DFT results

Crystal	System	Method	Remark	Fermi level position above the ZnO VBM where the stable charge state changes between +2 and +1 [eV]	Fermi level position above the ZnO VBM where the stable charge state changes between +1 and 0 [eV]
Zn vacancy with added 2 H near the interface of amorphous Al2O3 on ZnO(11-20)	z = 2.3 Å into ZnO, with z = 0 at interface 1	HISS	one site in one model; a metastable level in HSE06; the same calculation in HSE06 missed its lab check	1.83	0.66